diamond cubic Si [Fd-3m], Mn on Si's site, charge -2, spin 5/2, about Td symmetry, nucleus: Mn with 4 Si at 2.43 to 2.44 Å, part of the defect and with the most spin | DD-PBE0 on HSE06 geometries (remark: not checked against measurements) | nuclear quadrupole coupling constant of ⁵⁵Mn 0.00 MHz
beta-trisilicon tetranitride [No. 176], Mn_{Si} center, charge +1, spin 1, about Cs symmetry, nucleus: Mn with 4 N at 1.74 to 1.78 Å, part of the defect and with the most spin | PBEsol on HSE06 geometries (remark: not checked against measurements) | nuclear quadrupole coupling constant of ⁵⁵Mn -23.2 MHz